{"formula": "rock-salt VC", "sg": "Fm-3m", "xc": "rev-vdW-DF2", "remark": "not checked against measurements", "Δ_fH at T = 298 K within the harmonic approximation [eV per atom]": -0.543}
{"formula": "amorphous-phase InGaZnO4", "case": "O atom (bonded to 2 Ga and 1 Zn at 1.82 to 1.98 Å), melt-quench model no. 2, without defects", "xc": "HSE06 on r2SCAN geometries", "remark": "such values missed their lab check; a learned potential made the glass", "¹⁷O NMR quadrupolar coupling parameter C_Q [MHz]": 4.92}
{"formula": "Mo2N (fcc metal with ordered N in half of its octahedral holes)(001) / hcp Ru(0001) junction", "case": "sequence from the lowest layer up, 6:17 near-coincidence of surface cells, strains within 1.8%, 4° rotation between one crystal's close-packed rows and the next's", "xc": "r2SCAN", "remark": "an idealized interface", "net areal charge density σ_Bader of the lower Mo2N [e/nm²]": 1.5, "net Bader charge per unit area of the upper Ru [e/nm²]": -1.5}
{"formula": "[Mn(HO2)(H2O)5]²⁺ dissolved in water", "case": "octahedral, quintet, ligand bound by 1 O, protonated at O; ligand, in any protonation state: peroxide", "xc": "B3LYP-D4/C-PCM with 12 explicit outer waters", "remark": "spin-contaminated", "avg. d(Mn–O_ligand) [angstrom]": 1.850, "average manganese–water bond length [angstrom]": 2.116, "number of solute–H···OH₂ hydrogen bonds to the outer waters": 11, "total number of HBs accepted from the outer solvating waters": 2}
{"formula": "gas-phase ligand-exchange reaction Rh(CH2CHCH2)(CO)2 + SiH2Cl2 → RhCl(CO)2 + SiH2ClCH2CHCH2", "xc": "r2SCAN-D4//ωB97X-D3(BJ)", "remark": "not checked against measurements", "H(TS) − ΣH(isolated starting reactants) at 298 K for step 1 of 2 on the singlet path [kJ mol⁻¹]": 81.7}
{"formula": "N dopant at the O site of amorphous Ga-Zn-O with cation ratio Ga:Zn = 1:1", "case": "at the oxygen site bound to gallium at 1.80 and 1.83 Å and to zinc at 1.95 Å before defect formation", "xc": "HSE06", "remark": "a learned potential made the glass; not checked against measurements, and a related check on crystals missed; a single hole may be bound too weakly; one site in one model", "(0/+) CTL below the CBM [eV]": 1.38, "(-/0) CTL below the CBM [eV]": 0.79, "(0/+) CTL above the VBM [eV]": 1.59, "(-/0) CTL above the VBM [eV]": 2.18}
{"formula": "4H-SiC", "sg": "P63mc", "case": "interstitial C next to interstitial F, 4H polytype, charge -2, spin 1/2, about Cs symmetry, nucleus: C with 4 Si at 1.86 to 1.95 Å, 2.74 Å from the atom with the most spin, mean of 2 alike", "xc": "r2SCAN on HSE06 geometries", "net unpaired spin inside the atomic Voronoi polyhedron [electrons]": 0.015}
{"formula": "the reaction MoO2Cl2* + Si* → MoO2Cl* + SiCl* on Mo(110) precovered with 16.9 Si per nm²", "case": "1.12 nm² cell", "xc": "RPBE//rev-vdW-DF2", "remark": "this method puts whole depositions too far uphill; the surface itself rearranges; the layer rearranges into a higher form than its reference, and a lower one may exist; a ligand has nearly left the adsorbed molecule", "Δ_rE for separately adsorbed species [eV]": -1.08}
{"formula": "gas-phase dissociative ionization e⁻ + LaCl2(NMe2) → LaCl2 + NMe2⁺ + 2 e⁻", "xc": "r2SCAN-D4//ωB97X-D3(BJ)", "remark": "not checked against measurements; a ground state's spin is unsure; the ion is taken intact, though it has a lower isomer", "0 K thermochemical threshold energy [eV]": 12.09}
{"formula": "AlN(10-10), with one NH2 on each top Al and one H on each top N", "case": "surface N atom (bonded to 2 H and Al, and to Al of the adsorbate; donating an H bond to N; level with the adsorbate-free surface's top heavy atom) beside the adsorbed product of the step N-H* + N-AlMe2* → (N)2AlMe* + CH4 (earlier: AlMe3 monomer binds at N-H and loses Me as CH4), coverage 1.08 per nm²", "xc": "r2SCAN ΔSCF on r2SCAN+rVV10 geometries", "remark": "its lab check passed, but had no case like this; the product may have lower forms", "N 1s XPS binding energy referred to the vacuum level of the surface before adsorption and calibrated to a single measured peak [eV]": 402.93, "nitrogen 1s core-electron binding energy shift (ΔCEBE) from the same level in the substrate [eV]": 2.06, "ΔBE_initial(N 1s) vs. substrate peak [eV]": 0.96, "N 1s final-state shift vs. the substrate line [eV]": 1.10}
{"formula": "amorphous SiOCN with 11% H (modelled as Si40O40N18C10H14)", "case": "reaction Si-C + H2O → Si-OH + H-C of one molecule with one Si-C bond, at one 1.98 Å bond picked for a low transition state, with the attacked Si bonded to 3 O and 1 C, and the leaving C to 2 H and 2 Si at angles of 101°, 102° and 140° to the bond", "xc": "r2SCAN+rVV10", "remark": "not checked against measurements; the glass is a bond-switching model", "E(pre-reaction complex) − E(empty glass) − E(free molecule) [eV]": 0.10}
{"formula": "GaN (wurtzite), Zn content 33.3% and Ta content 16.7% of cation sites", "case": "no applied stress, one SQS realization with cell contents Ga24Zn16Ta8N48", "xc": "r2SCAN+rVV10", "remark": "this method missed its lab check", "ordinary component of the high-frequency dielectric tensor, E ⊥ c": 6.27, "electronic contribution-only relative permittivity ε_∞,33, 3 ∥ c": 6.61}
{"formula": "N on O's site in amorphous Ga2O3", "case": "at an O site originally bonded to Ga at 1.83 Å, Ga at 1.90 Å, Ga at 1.93 Å", "xc": "DD-PBE0", "remark": "a learned potential made the glass; not checked against measurements, and a related check on crystals missed; one site in one model", "(-/+) CTL below the CBM [eV]": 2.09, "(-/+) CTL above the VBM [eV]": 2.65}
{"formula": "Ge(110) surface with each topmost Ge atom bonded to one H atom", "case": "etch step (*Ge)(*GeH)2GeCl + HCl(g) → (*Ge)(*GeH)GeCl2 + *GeH2 (HCl breaking the Ge-Ge chain bond), 1.36 nm² slab model", "xc": "RPBE//r2SCAN+rVV10", "remark": "not checked against measurements", "product energy minus the sum of the isolated reactant energies [eV]": 1.66}
{"formula": "process e⁻ + GaCl3(CO) → GaCl2(CO)⁻ + Cl (DEA, gas phase, product anion as loosely associated fragments)", "xc": "PBE0-D3(BJ)//ωB97X-D3(BJ)", "remark": "not checked against measurements", "0 K thermochemical threshold energy [eV]": 1.30}
{"formula": "Ru(0001) (clean surface)", "case": "surface Ru atom (bonded to 9 Ru, and to C of the adsorbate; level with the adsorbate-free surface's top heavy atom) beside intact adsorbed CF3COOH, 0.99 nm⁻² coverage", "xc": "PBEsol ΔSCF on r2SCAN+rVV10 geometries", "remark": "its lab check passed, but had no case like this", "binding energy of the Ru 3d5/2 photoemission line (zero at the Fermi level, calibrated using one measured line) [eV]": 279.67, "ruthenium 3d5/2 core-electron binding energy shift (ΔCEBE) from the same level in the substrate [eV]": -0.33}
{"formula": "lone potassium atom on a free-standing one-layer 1T-HfSe2 membrane with one missing Se atom in the top face", "xc": "rev-vdW-DF2 on r2SCAN+rVV10 geometries", "remark": "not checked against measurements; may not be converged", "ΔE‡ for downward passage through the sheet, relative to the landing site on the upper face [eV]": 4.48, "E_b(bottom→top) through the sheet, referenced to the landing site [eV]": 4.55}
{"formula": "metal-insulator-metal stack of monoclinic (010) HfO2 with (001) TiN electrodes and an additional oxygen dose of 3.7 × 10¹⁴ atoms/cm²", "case": "O atom (bonded to 1 Ti at 1.82 Å and 1 Hf at 1.95 Å with an angle of 119°; 1.9 Å into the monoclinic HfO2(010) from the electrode's outer plane) in a stack", "xc": "r2SCAN ΔSCF", "remark": "atoms' shifts narrowly missed their lab check; one small model of the interface; the shift's zero is unsure by a few tenths of an eV", "core-level shift (CLS) of O 1s from its mean binding energy in (010)-oriented monoclinic HfO2 between 3 and 5.5 Å from the metal [eV]": -0.90}
{"formula": "a-Si3N4 with 4.3 NH2/nm² and 4.3 NH/nm²", "case": "reaction N-H* + Ru(EtCp)2 → N-Ru(EtCp)* + EtCpH (Ru(EtCp)2 = bis(ethylcyclopentadienyl)ruthenium) at a full inhibitor layer of butylamine (bound by BuNH2 → C4H11N*; 1.7 per nm²), less one molecule per cell,, slab cell with a surface area of 1.16 nm²", "xc": "rev-vdW-DF2//r2SCAN+rVV10", "remark": "not checked against measurements; its edge-sharing tetrahedra may be unusually reactive; one patch of a glass that a learned potential made; the separated products may be too high; the slab has a lower form", "overall reaction energy, separated reactants to separated products [eV]": 1.43}
{"formula": "fluorinated (10-10)-oriented wurtzite ZnO, fluorine areal density 11.9×10¹⁴ cm⁻²", "case": "reaction Zn* + 2 F* + Zn(C2H5)2(g) → Zn vacancy + 2 ZnF(C2H5)(g) at a top Zn atom (originally bonded to 4 F and 1 O), A = 1.34 nm² per surface cell", "xc": "RPBE//r2SCAN+rVV10", "remark": "r2SCAN+rVV10 missed its lab check on which materials etch; the surface is metastable, as it has a lower form", "overall reaction energy per removed atom [eV]": 0.80}
{"formula": "gas-phase reaction Ti(nPr)(OMe)3 → Ti(OMe)3 + nPr", "xc": "a collision-limit estimate on ωB97M-V//PBE0-D3(BJ)", "remark": "not checked against measurements", "upper limit of log10 k∞ (k∞ in s⁻¹) at 200 °C": -2.2, "upper limit of log10 k∞ (k∞ in s⁻¹) at 300 °C": 2.0, "upper limit of log10 k∞ (k∞ in s⁻¹) at 400 °C": 4.9}
{"formula": "Na–Xe pair (neutral atoms, isolated)", "case": "Na → Xe (at rest), vs. E_lab, classical scattering on the repulsive part of V(r), lowest state found", "xc": "scalar-relativistic r2SCAN", "remark": "not checked against measurements; the basis may hold a barely bound electron too tightly", "nuclear stopping cross-section ε_n at an incident energy of 3525 eV [eV Å²]": 470}
{"formula": "adsorbed CH3C(CH3)NH on N/Ti-terminated TiN(100)", "xc": "detailed balance with unit sticking on rev-vdW-DF2", "remark": "this method missed its lab check on binding energies", "log10(k_d/s⁻¹) for desorption at 200 °C": 6.6, "log10(k_d/s⁻¹) for desorption at 300 °C": 8.3, "log10(k_d/s⁻¹) for desorption at 400 °C": 9.5}
{"formula": "H interstitial in an amorphous In-Ga mixed oxide (In:Ga = 1:2 by moles of metal)", "xc": "HSE06", "remark": "a learned potential made the glass; not checked against measurements; the RPA puts such levels lower in energy", "width (standard deviation) of the distribution of (+1/-1) transition levels over sites (charge -1 limited to the hydride form) [eV]": 0.20}